With ωB97M-V//ωB97X-D3(BJ), we obtain for gaseous BMe3(SMe2) (name: (dimethyl sulfide)trimethylboron) (remark: the ion is at best metastable) a sulfur 3p content of the orbital containing the added electron in the fragmented negative ion of 80 %, a carbon 2p content of the orbital containing the added electron in the fragmented negative ion of 12 %, a hydrogen 1s content of the orbital containing the added electron in the fragmented negative ion of 5 % and a spatial extent (rms radius) of the excess-electron orbital in the fragmented anion of 1.9 Å.